DFT results

orthorhombic Cs2HgSe2 (Pbam) by BLYP => formation energy -0.90 eV/atom
orthorhombic Cs2AgF4 (Cmce) by HSEsol => formation energy -2.17 eV/atom